First-principles data

short-circuited W(110)/Pca2_1-Hf₀.₅Zr₀.₅O₂(001)/W(110) heterostructure, 8 cation planes thick, ordered alloy, bcc W strained to fit the film, abrupt single-domain model, polarization counted from cubic fluorite, with Ta in place of all the outermost cations and 1/2 O added for each outermost cation at its top interface, polarized toward the top interface
functional: r2SCAN+rVV10
remark: not checked against measurements
change in electron barrier height at the top interface relative to the stoichiometric interface: -0.70 eV